First-principles data

L12 Pd₃Ti, relaxed using the r2SCAN functional by r2SCAN meta-GGA → average carrier speed at the Fermi level 4.56 ×10⁵ m/s
gas-phase dissociative electron attachment e⁻ + Ta(tBu)Cl4 → Ta(tBu)Cl3⁻ (rearranged) + Cl by PBE0-D3(BJ)//ωB97X-D3(BJ) (remark: not checked against measurements) → minimum energy thermochemically required for the reaction at 0 K 2.31 eV
reaction Ti(N(CH3)2)(Cp)* → Ti(Cp)* + N(CH3)2* on N/Ti-terminated TiN(100) by optB88-vdW//rev-vdW-DF2 (remark: the same calculation in rev-vdW-DF2 missed its lab check; the saddle has no imaginary mode on a rigid slab) → activation energy from the adsorbed reactant 1.77 eV
bare Cu(111), RuO4 adsorbed on a full inhibitor layer of hexafluoroacetylacetone (enol) (bound by Hhfac → C5HO2F6* + ½ H2; 2.7 per nm²), less one molecule per cell,, 1.48 nm² cell, gas at 10 Pa by transition-state theory on optB88-vdW//r²SCAN+rVV10 (remark: not checked against measurements; with estimated vibrations) → lg θeq for molecular adsorption at 250 °C, with no reactions considered 0.0
bond scission of adsorbed MoOI that gives MoO* and I* on molybdenum (110) by rev-vdW-DF2 → length of the breaking Mo-I bond in the transition state 3.26 Å, TS imaginary mode frequency with a frozen slab (absolute value) 34 cm^-1, transition-state net Bader charge of the adsorbate -1.20 e, E_ZPE(TS) − E_ZPE(IS) -0.01 eV
amorphous oxide with a metal composition of In:Ga:Zn = 2:3:1, O atom (bonded to 1 In, 1 Ga and 1 Zn; 2.54 Å from the defect) at interstitial H (charge -1; as H on metal; nearest metals Ga at 1.6 Å, Zn at 1.7 Å, Ga at 2.5 Å, Ga at 3.0 Å and In at 3.0 Å) by r2SCAN meta-GGA (remark: not checked against measurements; a learned potential made the glass; usually not the lowest form at this charge; includes a lasting rearrangement of the glass; without the cell's charged background, about 0.2 eV higher per unit of positive charge; with the core hole its sign may differ) → initial-state contribution to the O 1s binding energy shift from the average over O atoms in the defect-free film -0.48 eV, initial-state O 1s core-level shift (CLS) from the same atom's binding energy in the pristine structure -0.21 eV
the reaction Al(CH3CH(CH2)CH3)2F* → Al(CH3CH(CH2)CH3)F* + CH3CH(CH2)CH3* on Al/Ni-terminated NiAl(110) by rev-vdW-DF2 (remark: this method missed its lab check) → activation energy from the adsorbed reactant 0.34 eV, transition-state energy relative to the gas-phase reactant -1.39 eV
gas-phase reaction Cd(OEt)2 → CdH(OEt) + MeCHO by PBE0-D3(BJ) (remark: not checked against measurements) → one-step enthalpy of the transition state relative to the reactants at 298 K 133.5 kJ mol⁻¹, one-step activation entropy at 298 K and 1 bar -5 J/(mol K)
MoO₂Br₂ + SiH₂I₂ → MoO₂BrI + SiH₂BrI (gas-phase ligand exchange) by transition-state theory with Eckart tunneling on r²SCAN-D4//ωB97X-D3(BJ) (remark: not checked against measurements) → decadic logarithm of the reaction rate constant in cm³ per molecule per second at 100 °C in the high-pressure limit -29.6, decadic logarithm of the reaction rate constant in cm³ per molecule per second at 200 °C in the high-pressure limit -26.6, decadic logarithm of the reaction rate constant in cm³ per molecule per second at 300 °C in the high-pressure limit -24.7, decadic logarithm of the reaction rate constant in cm³ per molecule per second at 400 °C in the high-pressure limit -23.3
aqueous [Zn(CH₄N₂S)(H₂O)₅]²⁺ ion, octahedral, singlet, ligand bound by 1 S; ligand, in any protonation state: thiourea by ωB97M-V/SMD//B3LYP-D4 with no outer waters → IAO charge on Zn 1.52 e, intrinsic atomic orbital charge on the thiourea ligand 0.13 e, average intrinsic atomic orbital (IAO) charge per coordinated water molecule 0.07 e, maximum hydrogen IAO charge 0.438 e
Si(100)-p(2×2) (clean, buckled dimers), Cl atom (bonded to Si; Cl-Si 2.08 Å; one of 4 alike) of intact adsorbed Si2Cl6, adsorption density 0.85 nm⁻² by r²SCAN+rVV10 (remark: at best metastable, as a reacted form is lower) → vertical offset Δz from the highest non-H atom of the pre-adsorption surface 2.5 Å
bare Si0.5Ge0.5(100), with buckled dimers (p(2×2)), surface Ge atom (bonded to Si and 2 Ge, and to Si of the adsorbate; 0.3 Å below the adsorbate-free surface's top heavy atom) beside reacted SiMe3Cl (split into C3H9Si (on Ge) and Cl (on Si)), coverage 0.82 per nm² by r²SCAN on r²SCAN+rVV10 geometries (remark: one random arrangement of the alloy; other products may be lower) → Bader charge on Ge in the ground state -0.27 e, final-state Bader charge of Ge, including the core-hole charge -0.75 e
reaction TiI* → Ti* + I* on Si-terminated C54-TiSi2(111) precovered with 8.8 Si per nm², 1.36 nm² surface supercell by rev-vdW-DF2 (remark: this method missed its lab check on clean surfaces' barriers; no saddle was found on the path) → proposed-path barrier height above the adsorbed initial state 0.89 eV, maximum energy along the proposed path relative to the separately adsorbed products 0.15 eV, coverage-induced shift of the proposed path's energy maximum (vs. clean surface, gas-phase reference) -0.07 eV
HfN/Al₀.₆₇Sc₀.₃₃N/HfN stack in short circuit ((0001)-oriented wurtzite film, Hf-terminated (111) electrodes), tFE = 8 cation layers, ordered alloy (minority-cation zigzag chains), B1-HfN strained to match the FE, single domain, abrupt electrode/FE interfaces by TASK on r²SCAN+rVV10 geometries (remark: not checked against measurements; a band edge is near the Fermi level in r2SCAN+rVV10, so carriers may spill into the film) → internal electric field along the film normal (positive along the polarization) -2.7 MV/cm
amorphous InGaZnO4 (cooled at 270 K/ps), O atom (bonded to 2 In, 1 Ga and 1 Zn at 1.90 to 2.35 Å), defect-free, quenched sample 5 by r2SCAN meta-GGA (remark: such values missed their lab check; a learned potential made the glass) → ¹⁷O C_Q 1.95 MHz, EFG asymmetry parameter η 0.23
AlOs (Pm-3m), fluorine trapped by the osmium vacancy, F adjacent to 2 Al, relative to the defect-free crystal and gas-phase F₂, pure Os as reservoir for the removed Os by r2SCAN meta-GGA (remark: not checked against measurements) → solution energy without ZPE correction -0.53 eV, solution energy E_sol including zero-point energy -0.52 eV
amorphous SiO2 with 4.1 OH per nm², reaction [CH3O3S]* + MoO2Cl2 → Cl* + [CH3O3S]MoO2Cl at a full inhibitor layer of methanesulfonic acid (bound by MeSO3H + OH* → CH3SO3* + H2O; 3.4 per nm²), less one molecule per cell,, 1.45 nm² cell by r²SCAN+rVV10 (remark: one patch of a glass that a learned potential made; the slab has a lower form) → transition-state Bader charge of the reacting Si atom 3.25 e, transition-state Bader charge of the reacting O atom -1.45 e, transition-state Bader charge of the reacting Mo atom 2.56 e, transition-state Bader charge of the reacting Cl atom -0.68 e
the Σ19 (116)[1-10] symmetric tilt grain boundary in fcc Rh by r2SCAN meta-GGA (remark: not checked against measurements) → W_sep referenced to bulk-cut surfaces after relaxation 4.04 J/m², single-crystal cleavage work parallel to the boundary planes 5.45 J/m²
interfacial Si vacancy (V_Si) at SiO₂/Si(001), model 3, depth 4.8 Å in Si (interface 2), site coordinated by 4 Si by r2SCAN meta-GGA (remark: one site in one model; a nearby site is lower; a lower state of another sort isn't counted; the defect moves or rebonds away from this site; not converged with the cell's size; the same calculation in HSE06 missed its lab check) → Hubbard U of the defect level, U_eff, with q = 0 as the middle charge state 0.24 eV
aqueous cleavage of the Sb-O bond of Sb(OH)2-OSb(OH)2 (a cluster model of the native oxide of a III-V compound of Sb) by H3PO4, 3 additional explicit H₂O, etchant at 1 mol L⁻¹, alternative pathway (associative) rather than the lowest found by LC-ωPBE-D3(BJ)/SMD//B3LYP-D4 (remark: this method missed its lab check; rough, as a constrained structure stands in for a saddle) → Gibbs free energy barrier at 25 °C (largest rise from the reactants or any preceding minimum) 22.9 kJ mol⁻¹
hydroxylated bixbyite In₂O₃(111) substrate with 3.4 × 10¹⁴ bridging OH groups/cm², C atom (in C6H18HfN3; bonded to 3 H and N; one of 6 alike) of the adsorbed product of the step O-H* + Hf(NMe2)4 → O-Hf(NMe2)3* + HNMe2, adsorption density 0.56 nm⁻² by PBEsol ΔSCF on r²SCAN+rVV10 geometries (remark: not checked against measurements; the product may have lower forms) → C 1s core-electron binding energy shift (ΔCEBE) relative to C coordinated by 3 H and one N in the free TDMAH molecule -1.38 eV
amorphous oxide with a metal composition of In:Ga:Zn = 3:1:1, O atom (bonded to 3 In and 1 Ga at 1.88 to 2.38 Å), defect-free quenched configuration #4 by LAK on r²SCAN geometries (remark: such values missed their lab check; a learned potential made the glass) → ¹⁷O C_Q -3.19 MHz
4H-silicon carbide, F_C, 4H phase, off-center F_C(h) in the +1 charge state by r2SCAN meta-GGA → F–Si distance (3rd to 4th nearest Si among the neighbors of F and of its initial site) 2.52 Å, F–Si bond-stretching force constant (3rd to 4th closest Si atoms among the neighbours of F and of its original site) 2.1 eV/Å²
an O vacancy with added N near the interface of amorphous Al2O3 on amorphous InGa3Zn2O8, 0.3 Å into the amorphous InGa3Zn2O8 from interface 1 by r2SCAN meta-GGA (remark: one site in one model; not checked against measurements) → nitrogen binding energy (positive when bound, relative to the free atom) for a charge-conserving reaction at q = +1 3.29 eV, nitrogen binding energy (positive when bound, relative to the free atom) for a charge-conserving reaction at q = 0 3.64 eV
gas-phase reaction InH2(OMe) → InH2 + OMe by a collision-limit estimate on CCSD(T)//PBE0-D3(BJ) (remark: not checked against measurements) → log10 k∞ (s⁻¹), upper bound, 200 °C -19.0, log10 k∞ (s⁻¹), upper bound, 300 °C -12.6, log10 k∞ (s⁻¹), upper bound, 400 °C -8.1
OsOF₂⁺ → O⁺ + OsF₂ in the gas phase by ωB97M-V//ωB97X-D3(BJ) (remark: not checked against measurements) → ΔE_diss(0 K) 9.29 eV
the aqueous equilibrium [Fe(H2O)6]³⁺ + C2H2N3⁻ ⇌ [Fe(C2H3N3)(OH)(H2O)4]²⁺ + H2O, ligand, in any protonation state: 1,2,4-triazole by r²SCAN-D4/SMD//B3LYP-D4 with 12 explicit outer waters (remark: the same calculation in ωB97M-V/SMD missed its lab check; the method's mean absolute error on like measurements is 1.9 log units) → log₁₀ K_bind (25 °C) 8.2
gas-phase fragmentation of the Al(SiH₃)Cl₂⁻ anion to Al(SiH₃)Cl⁻ and atomic chlorine by ωB97M-V//ωB97X-D3(BJ) (remark: not checked against measurements) → ΔE_diss(0 K) 4.20 eV
the gas-phase reaction Hf(CH2SiMe3)(NMe2)3 → Hf(NMe2)3 + CH2SiMe3 by ωB97M(2)//PBE0-D3(BJ) (remark: not checked against measurements) → BDE at 298 K 353.6 kJ mol⁻¹
the aqueous equilibrium [Ag(H2O)4]⁺ + C2H7NO ⇌ [Ag(C2H7NO)(H2O)]⁺ + 3 H2O, ligand, in any protonation state: ethanolamine by ωB97M-V/SMD//B3LYP-D4 with 12 explicit outer waters (remark: this method missed its lab check; the method's mean absolute error on like measurements is 1.8 log units) → log₁₀ K_bind (25 °C) 2.7, ΔrG⦵(25 °C) -15.4 kJ mol⁻¹
amorphous oxide with a metal composition of In:Ga:Zn = 3:2:1, In atom (bonded to 5 O and 1 H; to 6 O without the defect; 2.12 Å from the defect) at an O vacancy holding one H (charge +1; as H on metal; the missing O was bonded to 3 In and 1 Ga; nearest metals In at 1.9 Å, In at 2.2 Å, In at 2.6 Å, Ga at 2.7 Å and In at 3.8 Å) by LAK on r²SCAN geometries (remark: such values missed their lab check, which had only other elements; a learned potential made the glass; the sign means little, as η is near 1) → ¹¹⁵In nuclear quadrupole coupling constant (C_Q) -155 MHz
amorphous Si3N4 with 4.3 NH2 and 4.3 NH per nm², reaction [C4H7O2]* + HfCl4 → Cl* + [C4H7O2]HfCl3 at a full inhibitor layer of butanoic acid (bound by nPrCOOH + NH2* → C4H7O2* + NH3; 4.3 per nm²), 1.16 nm² cell by ωB97M-V//r²SCAN+rVV10 (remark: not checked against measurements; its edge-sharing tetrahedra may be unusually reactive; one patch of a glass that a learned potential made; the slab has a lower form) → energy of the adsorbed products relative to the separated reactants 0.31 eV